Computed values

compound; case; theory; remark; molecular Bader charge [e]; r_max (longest bond in the molecule) [Å]; largest single-atom displacement of the glass network [Å]; ΔE_strain of the amorphous host [eV]
amorphous SiO2 of ordinary density, built by bond switching; one NH3 molecule, at one cell's lowest site, centred 2.36 Å from the nearest atom of the undisturbed glass, closest contact N to Si 2.00 Å, at rest; r²SCAN+rVV10; the glass is a bond-switching model; 0.05; 1.022; 0.35; 1.08